Simulation summary

DFT (PBEsol) run on Ga2ZnGeN4 (Pmn21), temperature: 300, grain: 20 finished: κ_lat,c (300 K, BTE, PBEsol) = 97.57 W/m-K
DFT (PBEsol) run on osmium germanide (Os2Ge3) (Pbcn), temperature: 300 finished: κ_lat,c (300 K, BTE, PBEsol) = 4.54 W/m-K
DFT (PBEsol) run on GaSi2Sb (I-42d), temperature: 300 finished: κ_lat,c (300 K, BTE, PBEsol) = 39.58 W/m-K